Simulation summary

HSE06+D3(BJ) gives Sb on the Se site (site 3 of 4) in As1 Se2 (C2/m) (1 out of 24) (remark: doubtful: it includes the strain energy of another functional's geometry) a substitutional energy of 0.76 eV.
optB86b-vdW gives Sb on the Ge site (site 1 of 11) in Ge11 Sn1 (Pm) (1 out of 44) (remark: doubtful: it includes the strain energy of another functional's geometry) a substitutional energy of 0.41 eV.
HSE06 predicts that Pt on the Ni site in Mg2 Ni1 O4 (Imma) (1 out of 4) (remark: doubtful: it includes the strain energy of another functional's geometry) has a substitutional energy of 0.12 eV.
r²SCAN+rVV10 gives Sn substituting for Mg in MgZn3Ga2 (Immm) (1 in 6) (remark: doubtful: it includes the strain energy of another functional's geometry) a substitutional energy of 1.31 eV.
PBEsol predicts that Sb on the Bi site in Bi1 In4 Te2 (I4<sub>1</sub>/amd) (1 out of 4) has a substitutional energy of -0.03 eV.
PET-OMat-S (machine-learned potential) gives Cu substituting for Ni in BaNiGa2 (Cmcm) (1 in 8) a substitutional energy of 0.29 eV.
HSE06 predicts that Si substituting for P in AgIn3P2Se2 (P-4m2) (1 in 8) (remark: doubtful: it includes the strain energy of another functional's geometry) has a substitutional energy of 1.99 eV.
r²SCAN+SOC predicts that Pb substituting for Ta in Ta2N (P-31m) (1 in 18) (remark: doubtful: it includes the strain energy of another functional's geometry) has a substitutional energy of 5.05 eV.
r²SCAN+D3(BJ)-ATM gives As on the S site (site 3 of 3) in ordered Mg<sub>0.5</sub>Cd<sub>0.5</sub>S<sub>0.5</sub>Se<sub>0.5</sub> (P3m1) (1 out of 9) a substitutional energy of 3.28 eV.
HSE06+D3(BJ) predicts that Bi substituting for Se (site 1 of 3) in ZrSn3Se8 (P2/m) (1 in 16) (remark: doubtful: it includes the strain energy of another functional's geometry) has a substitutional energy of 1.79 eV.
LDA gives As on the Bi site in Bi1 Ca2 O6 Sc1 (P2<sub>1</sub>/c) (1 out of 4) (remark: doubtful: it includes the strain energy of another functional's geometry) a substitutional energy of -1.97 eV.
HSE06 predicts that Sc on the Ti site (12-fold site) in As1 Ti2 (P31m) (1 out of 18) has a substitutional energy of 0.01 eV.
r2SCAN gives Mg on the Sn site in Ge1 Si10 Sn1 (P3m1) (1 out of 4) (remark: doubtful) a substitutional energy of 0.88 eV.
HSE06 gives S on the Cl site (4-fold site) in ordered Rb<sub>0.5</sub>Li<sub>0.5</sub>Cl (Cmcm) (1 out of 24) a substitutional energy of 3.14 eV.
HSE06 gives W substituting for Ca in CaYPd4In2 (P-6m2) (1 in 4) a substitutional energy of 4.40 eV.
r²SCAN+rVV10+SOC gives Zn substituting for Ag in La5AgSn2 (I4/mmm) (1 in 4) a substitutional energy of -0.11 eV.
vdW-DF-cx predicts that In on the Co site in Co3 Si1 (P6<sub>3</sub>/mmc) (1 out of 18) (remark: doubtful: it includes the strain energy of another functional's geometry) has a substitutional energy of 2.42 eV.
rMS-RPBEl gives Te substituting for S in Nb5S4 (I4/m) (1 in 12) (remark: doubtful: it includes the strain energy of another functional's geometry) a substitutional energy of 1.24 eV.
r²SCAN+D3(BJ) gives La on the Hf site in Ge1 Hf2 O8 Ti1 (P2/m) (1 out of 4) a substitutional energy of 3.53 eV.
MACE-MPA-0 (machine-learned potential) predicts that Sc on the Y site in B6 Y1 (Pm-3m) (1 out of 4) has a substitutional energy of 0.99 eV.
HSE06+D3(BJ) predicts that Hf on the Zr site in 1T-ZrTe<sub>2</sub> (1 out of 9) (remark: doubtful: it includes the strain energy of another functional's geometry) has a substitutional energy of 0.21 eV.
OFR2 predicts that Bi on the As site (site 2 of 2) in As2 B5 P2 Sb1 (R3m) (1 out of 6) has a substitutional energy of 2.22 eV.
r2SCAN predicts that B substituting for C (site 1 of 2) in Ti5V2C3 (R-3m) (1 in 12) (remark: doubtful: the cells may differ in a second way, such as a distortion that only some of them made, so their differences needn't come from the stated change) has a substitutional energy of 1.41 eV.
r²SCAN+SOC predicts that Mo substituting for Ta (site 2 of 3) in TiTa5C3 (R3) (1 in 20) has a substitutional energy of 0.72 eV.